Calculated properties

According to r²SCAN, harmonic, tetragonal barium trisulfide (BaS3) [#113] (element: Ba) has a root-mean-square displacement of Ba along one axis at 298 K by r2SCAN of 0.114 Å.